compound	symmetry	case	theory	remark	result	lab value
TiBiFe2O6	R3	-	PBEsol	-	lattice constant a 5.270 Å; lattice constant c 14.06 Å; density 6.845 g/cm³; mean distance to the nearest neighbour 1.984 Å; shortest distance from Ti to its first shell of neighbours 1.936 Å; longest distance from Ti to its first shell of neighbours 2.049 Å	-
cubic perovskite KNiF3	Pm-3m	ε_biax = -0.75% in the (001) plane	MACE-MPA-0 (machine-learned potential)	not the ground state	volume 13.3 Å³ per atom	-
Pb3Sn2O7	I4/mmm	-	optB88-vdW	-	volume 15.2 Å³ per atom	-
Ti3AlC2	P63/mmc	-1% biaxial strain in the (0001) plane	PET-OMAD-S (machine-learned potential)	-	volume 12.2 Å³ per atom	-
Nb2CAs MAX phase	-	-	r2SCAN	-	density of states within about 0.2 eV of the Fermi level 0.331 states/eV per atom	-
TiPt2S2Se4	-	freestanding sheet, uniaxial strain ε_xx = -1%, x ∥ shortest lattice vector	r2SCAN	-	hole mass (harmonic mean over directions) 0.319 m_e; energy relative to the unstrained cell 0.986 meV/atom; uniaxial stress, positive in tension -0.801 N/m	-
beta-GaS	-	-	r2SCAN+D3(BJ)	-	calculated smallest direct gap 2.161 eV	smallest direct gap = 3.05 eV (hexagonal)
Na3LiS4	P-3m1	ε_biax = +1.2% in the (0001) plane	LDA	-	electron effective mass 0.71 electron masses	-
SrPbSn2O6	P4/mmm	-	LDA	-	electron effective mass 0.21 electron masses	-
B2 TiCo	-	under uniaxial strain of -1.5% in the [111] direction	MEAM (force field)	-	volume 12.4 Å³ per atom	-
CrBr3	-	freestanding sheet, biaxial in-plane strain ε = +1.5%	PBE	-	electron affinity 4.85 eV	-
Zn5SSe3Te	Imm2	-	Stillinger-Weber (force field)	-	volume 23.5 Å³ per atom	-
Al4TeSe2S	-	freestanding sheet, in-plane uniaxial ε = +4%, ⊥ shortest lattice translation	PBEsol	doubtful	ionization energy 5.28 eV	-
CoFe	P-6m2	under uniaxial strain of -1% in the [0001] direction	PBE	doubtful	mean transverse strain 0.231 %	-
Co4Cu	Cm	-	MEAM (force field)	without LO-TO splitting	highest zone-center phonon 260 cm⁻¹	-
MoSi	P213	-	r2SCAN	-	density of states within about 0.2 eV of the Fermi level 0.627 states/eV per atom	-